Calculated properties

InGaZnO$_4$ in the amorphous phase, O atom (neighbours Ga at 1.93 Å (which has 5 O), In at 2.22 Å (5 O), In at 2.27 Å (4 O), In at 2.34 Å (6 O); 2.65 Å from the defect) at an O vacancy (charge +1; the missing O was bonded to 1 In and 3 Zn; nearest metals Zn at 2.0 Å, In at 2.1 Å, Zn at 2.2 Å, Zn at 2.5 Å and Zn at 3.4 Å) by LAK on r2SCAN geometries (remark: a learned potential made the glass; it may ionize in a larger cell; this form is never the stable one in HSE06) -> s-channel spin population in the atom's projector augmented-wave sphere 0.010 electrons, p contribution to the atom's net spin in its projector augmented-wave (PAW) sphere 0.053 electrons
gas-phase reaction PH2(NCO) → PH + HNCO by ωB97M-V//PBE0-D3(BJ) (remark: not checked against measurements) -> ΔrH(298 K) 216.4 kJ mol⁻¹, Gibbs free energy of reaction at 298 K and 1 bar 175 kJ mol⁻¹, Gibbs free energy of reaction at 500 K and 1 bar 146 kJ mol⁻¹, Gibbs free energy of reaction at 700 K and 1 bar 116 kJ mol⁻¹
the gas-phase reaction Hf(CH3)2Cp2 + cyclo[NHSiH2NHSiH2] → Hf(NHSiH2NHSiH2CH3)(CH3)Cp2, second reactant: a molecular model of a silazane ring of two Si; surface modeled: silicon nitride by transition-state theory with Eckart tunneling on ωB97M-V//ωB97X-D3(BJ) (remark: not checked against measurements; a structure keeps a stray imaginary mode) -> log10 of the reaction efficiency k/k$_{coll}$ at 100 °C in the high-pressure limit -14.9, log10 of the reaction efficiency k/k$_{coll}$ at 200 °C in the high-pressure limit -13.4, log10 of the reaction efficiency k/k$_{coll}$ at 300 °C in the high-pressure limit -12.5, log10 of the reaction efficiency k/k$_{coll}$ at 400 °C in the high-pressure limit -11.8
hcp Ru(0001) / 7 atomic planes of hcp Ti(0001) / hcp Ru(0001) junction, bottom-to-top order, 16:13:16 commensurate interface supercell (surface cells per layer), max. strain 1.5%, layer-to-layer twist of close-packed rows 14°, then 14° by DFT (r2SCAN) (remark: an idealized interface) -> interlayer spacing at the Ti/top Ru interface 2.15 Å, smallest Ti–Ru nearest-neighbor distance at the interface with the upper Ru 2.32 Å
methylated amorphous SiO2 (a model of SiOCH), with 2.8 Si-CH3 and 1.4 OH per nm², reaction Mo(CO)6 → Mo(CO)5* + CO, 1.45 nm² cell by ωB97M-V//r2SCAN+rVV10 (remark: not checked against measurements; one patch of a glass that a learned potential made; the slab may have a lower form) -> energy of the adsorbed products relative to the separated reactants 0.28 eV, overall reaction energy, separated reactants to separated products 0.44 eV, gaseous product desorption energy 0.17 eV
amorphous In-Ga-Zn-O (In:Ga:Zn = 1:1:2), O atom (bonded to 1 Ga and 2 Zn; 2.01 Å from the defect) at interstitial H (charge -1; as a hydroxyl; nearest metals Zn at 2.4 Å, Zn at 2.4 Å, Zn at 2.5 Å, Ga at 2.8 Å and In at 3.0 Å) by DFT (r2SCAN) (remark: not checked against measurements; a learned potential made the glass; it may ionize in a larger cell; metals trap two of the electrons, and in HSE06 such forms are almost never as stable as charge +1; without the cell's charged background, about 0.2 eV higher per unit of positive charge; with the core hole its sign may differ) -> O 1s XPS binding energy shift (initial-state approximation) referenced to the mean of all O sites in the defect-free film -0.49 eV, O 1s BE shift (initial state only, same atom, defective minus pristine) 0.17 eV
benzene adsorbed on amorphous Si3N4 with 4.3 NH2 and 4.3 NH per nm², undissociated, 0.86 molecules/nm² by RPBE-D3//r2SCAN+rVV10 (remark: not checked against measurements; one small patch, and a learned potential made the glass; the surface is metastable, as it has a lower form) -> adsorption energy (negative if bound) -0.56 eV
Cl on O's site in a stack of amorphous HfO$_2$ between TaN(001) electrodes, 2.0 Å from the outermost atomic plane of the electrode at interface 1, coordinated by 3 Hf and 1 Ta, 8.0×10¹³ cm⁻² by LAK (remark: one site in one model) -> number of electrons transferred from the defect to the electrode (Bader) 0.35, charge state of the Cl atom by Bader charge partitioning -0.75 e
the gas-phase silylation Al(CH3)2Cl + SiH2Cl2 → Al(SiHCl2)(CH3)2 + HCl by transition-state theory with Eckart tunneling on r2SCAN-D4//ωB97X-D3(BJ) (remark: not checked against measurements) -> log10 k at 100 °C (high-pressure limit, k in cm³ molecule⁻¹ s⁻¹) -35.0, log10 k at 200 °C (high-pressure limit, k in cm³ molecule⁻¹ s⁻¹) -30.7, log10 k at 300 °C (high-pressure limit, k in cm³ molecule⁻¹ s⁻¹) -27.8, log10 k at 400 °C (high-pressure limit, k in cm³ molecule⁻¹ s⁻¹) -25.7
Ge:Ga (Fd-3m, [Ga] = 6.8×10²⁰ cm⁻³, 1.56% of Ge sites), neutral dopants arranged periodically, fixed undoped r2SCAN cell, without spin-orbit interaction, E$_c$ evaluated at L by LAK on r2SCAN geometries (remark: not checked against measurements) -> height of the zone-center valley above the bottom of the conduction band in the pure host 0.032 eV, conduction valley shift (E$_Γ$ − E$_c$)_doped − (E$_Γ$ − E$_c$)_undoped 0.014 eV, Δ-valley energy at 0.81 Γ–X relative to the CBM (undoped) 0.301 eV, change in E$_{valley}$ − E$_c$ on doping for the conduction valley at k = 0.81 ΓX -0.007 eV
an isolated pair of neutral S and W atoms, lowest electronic state found, relative to the separate atoms by scalar-relativistic Hartree-Fock (remark: not checked against measurements) -> energy relative to the separated atoms at R = 0.25 Å 10919.4 eV, energy relative to the separated atoms at R = 0.3 Å 6957.4 eV, energy relative to the separated atoms at R = 0.35 Å 4653.9 eV, energy relative to the separated atoms at R = 0.4 Å 3228.9 eV, energy relative to the separated atoms at R = 0.45 Å 2280.8 eV, energy relative to the separated atoms at R = 0.5 Å 1636.3 eV
1T-nickel ditelluride by RPBE + Boltzmann transport with electron-phonon scattering (remark: the same calculation in r2SCAN missed its lab check on Hall coefficients for a constant mean free path; without dispersion, so weakly bound layers or chains may lie too far apart) -> low-field Hall coefficient R$_0$ for H ∥ a at T = 295 K -0.803 ×10⁻¹⁰ m³/C, 295 K low-field ordinary Hall coefficient (B along c, electrons negative, holes positive) -2.55 ×10⁻¹⁰ m³/C, ordinary R$_H$ at 295 K (low-field limit, directional average, negative if electron-like) -1.39 ×10⁻¹⁰ m³/C, phonon-limited μ$_H$ at 295 K (from directional averages) 4.8 cm²/(V s)
cubic BAs (space group F-43m), Ni on B's site, charge -1, 2 unpaired electrons, no free-carrier scattering, 1e20 defects/cm³ by PBEsol (partly with r2SCAN force constants) + T-matrix and Boltzmann transport (remark: the same calculation in r2SCAN missed its lab check on dopants that give free carriers; leaves out scattering by the defect's spin or reorientation; from a small supercell, whose images affect the defect strongly; sensitive to a small gap between the defect's levels) -> average inverse relaxation time for phonon-defect scattering at 1.5 THz (force-constant change ΔK only) 32 ns⁻¹, average inverse relaxation time for phonon-defect scattering at 2 THz (force-constant change ΔK only) 450 ns⁻¹, average inverse relaxation time for phonon-defect scattering at 3 THz (force-constant change ΔK only) 83 ns⁻¹, average inverse relaxation time for phonon-defect scattering at 4 THz (force-constant change ΔK only) 93 ns⁻¹, average inverse relaxation time for phonon-defect scattering at 6 THz (force-constant change ΔK only) 62 ns⁻¹, average inverse relaxation time for phonon-defect scattering at 8 THz (force-constant change ΔK only) 50 ns⁻¹
near-interfacial dangling bond on a C atom that replaces a top-layer Si and bonds to three other C atoms in SiO$_2$-covered polar-face 4H-SiC (model 4), 0.9 Å into the 4H-SiC from interface 1, the Si face, (0001), of 4H-SiC against SiO2, total charge 0, reaction: C• + H2O → C-OH + H by HISS + transition-state theory with a kT/h prefactor (remark: one path at one site in one model; not checked against measurements) -> log10(k$_f$/s⁻¹) with zero-point energy correction at 125 °C -17.0, log10(k$_f$/s⁻¹) with zero-point energy correction at 400 °C -4.6, base-10 logarithm of the reverse rate constant (s⁻¹) including zero-point energy at 125 °C -0.9, base-10 logarithm of the reverse rate constant (s⁻¹) including zero-point energy at 400 °C 5.0
gas-phase reaction SiH3(iPr) → SiH2 + C3H8 by r2SCAN-D4//PBE0-D3(BJ) -> ΔrH(298 K) 235.5 kJ mol⁻¹
pristine TiN(100), bis(tert-butylimido)bis(dimethylamido)molybdenum adsorbed on a full inhibitor layer of trimethoxy(propyl)silane (bound by Si(nPr)(OMe)3 → SiC5H13O2* + CH3O*; 1.7 per nm²), less one molecule per cell,, lateral cell area: 1.78 nm² by r2SCAN+rVV10 (remark: not checked against measurements) -> molecular ΔE$_{ads}$ (negative for binding) -1.28 eV
pristine NiAl(110), O atom (bonded to C, and to Al of the surface) of intact adsorbed acetic acid, at a coverage of 1.08/nm² by r2SCAN ΔSCF on r2SCAN+rVV10 geometries (remark: not checked against measurements; at best metastable, as a reacted form is lower) -> O 1s core-electron binding energy shift (ΔCEBE) relative to O bound to C in an isolated AcOH molecule once the adsorbate-free substrate's work function is added -0.59 eV, O 1s binding-energy shift excluding final-state relaxation, relative to O bound to C in gaseous AcOH and aligned to the vacuum level by adding the adsorbate-free work function 2.38 eV, final-state term of ΔBE(O 1s) vs. O bonded to C in gas-phase AcOH, after adding the work function Φ of the adsorbate-free surface -2.97 eV
amorphous HfO$_2$ surface bearing 6.7 OH groups per nm², reaction C6H13S* → C6H12 + S* + H* at a full inhibitor layer of hexanethiol (bound by HexSH + OH* → C6H13S* + H2O; 4.2 per nm²), lateral cell area: 1.19 nm² by transition-state theory on ωB97M-V//r2SCAN+rVV10 (remark: r2SCAN+rVV10 missed its lab check on layers' densities and losses; one patch of a glass that a learned potential made; the loss may only thin the layer; with estimated vibrations) -> log10 of the net turnover frequency in s⁻¹ at 150 °C, neglecting competing reactions -15.4, log10 of the net turnover frequency in s⁻¹ at 250 °C, neglecting competing reactions -9.9, log10 of the net turnover frequency in s⁻¹ at 350 °C, neglecting competing reactions -6.3, log10 of the net turnover frequency in s⁻¹ at 450 °C, neglecting competing reactions -3.6
gas-phase dissociation AlMe2(OSiMe3) → AlMe2 + OSiMe3 by ωB97M-V//ωB97X-D3(BJ) (remark: not checked against measurements) -> bond dissociation energy (BDE) at 0 K 5.93 eV
cyclo[CH$_2$CH$_2$CH$_2$CH$_2$CH$_2$]* → cyclo[CH$_2$CH$_2$CH$_2$CH$_2$CH]* + H* on Si-terminated RhSi(011) (MnP type, b < a < c) by RPBE//rev-vdW-DF2 (remark: the reactant is unbound in this method, so this means little) -> E$_{TS}$ − E$_{IS}$, with the adsorbed reactant as initial state 1.22 eV
4H-silicon carbide (space group No. 186), H$_\text{i}$–O$_\text{i}$ center, 4H phase, q = +1, C lattice site with 4 C–Si distances of 1.88–1.90 Å by DFT (r2SCAN) -> mean QTAIM charge q(Si) of 2 atoms 3.1 Å from the centre of the defect 2.71 e, mean QTAIM charge q(C) of 2 atoms 3.1 Å from the centre of the defect -2.71 e, mean QTAIM charge q(C) of 2 atoms 3.5 Å from the centre of the defect -2.74 e, net Bader charge of one carbon atom located 3.7 Å from the centre of the defect -2.70 e
the product complex of the gas-phase ligand exchange Cu(Me-amd) + SiH2Cl2 → CuCl + SiH2ClN(C(CH3)(NCH3))(CH3), singlet; Me-amd: N,N'-dimethylacetamidinate by ωB97X-D3(BJ) -> entropy relative to the separated reactants at 298 K and 1 bar -177.9 J/(mol K), sum of Hirshfeld atomic charges Σq over the fragment from reactant 1 0.37 e
tetragonal P42/nmc phase of Hf$_{0.75}$Zr$_{0.25}$O$_2$ with 4.69% of the O sublattice left vacant without charge compensation, 0 GPa, Hf$_{24}$Zr$_8$O$_{61}$ quasirandom supercell, single configuration by r2SCAN+rVV10 (remark: not checked against measurements) -> one third of the trace of the optical dielectric tensor 5.48
wurtzite GaN containing 8.33 at.% lanthanum relative to total cations, (0001)-oriented film at -3% biaxial strain, single Ga$_{44}$La$_4$N$_{48}$ special quasirandom structure, monodomain by DFT (r2SCAN) (remark: not checked against measurements) -> stiffness matrix element C11 337 GPa, stiffness matrix element C12 165 GPa, stiffness matrix element C13 118 GPa, stiffness matrix element C33 375 GPa, stiffness matrix element C44 72 GPa
amorphous In-Ga oxide (In:Ga = 1:2), O atom (bonded to 1 In and 2 Ga; 2.92 Å from the defect) at an O vacancy holding one H (charge -1; as H on metal; the missing O was bonded to 1 In and 3 Ga; nearest metals In at 2.0 Å, Ga at 2.1 Å, Ga at 2.2 Å, Ga at 2.4 Å and Ga at 3.2 Å) by DFT (r2SCAN) (remark: such values missed their lab check; a learned potential made the glass; metals trap two of the electrons, and in HSE06 such forms are almost never as stable as charge +1) -> electric quadrupole coupling constant C_Q of the O-17 nucleus 4.54 MHz, electric field gradient asymmetry parameter 0.87
wurtzite Al$_{0.67}$Sc$_{0.33}$N containing 16.7 at.% lanthanum relative to total cations, (0001) epitaxial film, -2% biaxial strain, alloy modeled by one Al$_{24}$Sc$_{16}$La$_8$N$_{48}$ SQS, polarization reversal of 48 formula units along the lowest path found without constraints by r2SCAN+rVV10 -> transition-state cell volume normalised by the number of cation sites 26.05 Å³, c/a ratio at the transition state 1.603, calculated band gap (at the transition state) 2.60 eV
wurtzite zinc(II) oxide (space group No. 186), Mg$_\text{Zn}$–H$_\text{i}$ center, charge +1, Cs symmetry, local vibrational mode: the 4th highest of 7 found about its light atoms by DFT (r2SCAN) (remark: its lab check passed, but had no case like this; may lie within the host's longitudinal optical band) -> ²⁴Mg → ²⁶Mg isotope shift of the harmonic frequency (defect Mg atom substituted) -5.4 cm^-1
tantalum metal (space group No. 229), freestanding 0.49-nm-diameter nanowire oriented along the [111] direction, 3 atoms per period by RPBE on rescaled r2SCAN geometries (remark: this method missed its lab check on elements' work functions) -> electron work function 3.93 eV
amorphous Ga-Zn mixed oxide with a molar Ga-to-Zn ratio of 1:1, O atom (bonded to 1 Ga and 3 Zn; to 1 Ga and 2 Zn without the defect; 3.30 Å from the defect) at interstitial H (charge +1; as a hydroxyl; nearest metals Ga at 2.4 Å, Ga at 2.4 Å, Ga at 2.9 Å, Ga at 3.1 Å and Ga at 3.7 Å) by DFT (r2SCAN) (remark: not checked against measurements; a learned potential made the glass; without the cell's charged background, about 0.2 eV higher per unit of positive charge; with the core hole its sign may differ) -> O 1s XPS binding energy shift (initial-state approximation) referenced to the mean of all O sites in the defect-free film -0.10 eV, O 1s BE shift (initial state only, same atom, defective minus pristine) 0.32 eV
hydroxylated monoclinic ZrO2(-111), with 4.5 bridging OH per nm², reaction O-H* + O-Hf(NMe2)3* → (O)2Hf(NMe2)2* + HNMe2 (later ligand exchange; following O-H* + Hf(NMe2)4 → O-Hf(NMe2)3* + HNMe2; the grafted Hf is bonded to two O of the surface), 1.33 nm² cell by RPBE//r2SCAN+rVV10 (remark: not checked against measurements; may be largely strain) -> reaction energy including product desorption -0.32 eV, reaction energy to the adsorbed products, before desorption -0.18 eV, ΔE$_{des}$ of the gaseous product -0.13 eV
gaseous BiCl3⁻, doublet, anion of: bismuth trichloride by ωB97X-D3(BJ) -> min. Bi-Cl distance (centre to ligand) 2.486 Å, longest Bi(center)–Cl(ligand) distance 2.662 Å, smallest Cl–Bi–Cl valence angle 100 deg, widest Cl–Bi–Cl angle 160 deg
amorphous In-Ga-Zn-O (In:Ga:Zn = 4:1:1), Ga atom (neighbours O at 1.85, 1.89, 1.90, 1.91 and 2.13 Å; nearest metal Ga at 2.88 Å), melt-quench model no. 4, without defects by LAK ΔSCF on r2SCAN geometries (remark: not checked against measurements; a learned potential made the glass) -> gallium 2p core-level binding energy minus its mean value in the film without defects -0.03 eV